| Compound | Space group | System | Method | Remark | Result |
|---|---|---|---|---|---|
| c-boron nitride | - | Mg_B, +1 charge state with 2 unpaired e⁻ | r2SCAN + T-matrix | not checked against measurements; the defect's scattering is probably a little low; a weak resonance can come from the cell's size; leaves out scattering by the defect's spin or reorientation; rough, as its spin state depends on the k-points; sensitive to a small gap between the defect's levels | resonant phonon-scattering frequency 8.5 THz |
| molybdenum | Im-3m | [01-1]-oriented step edge, as found on vicinal surfaces inclined toward (111), on the (211) face, 1 ML high, unreconstructed | RPBE on rescaled PBEsol geometries | the same calculation in r2SCAN+rVV10 missed its lab check; not converged with the slab's thickness or the k-mesh; depends on the convention for the terraces' area, here their perpendicular projection; not resolved from 1 | ratio of step energies (this one's per length to that of the step along [-111]) 1.04 |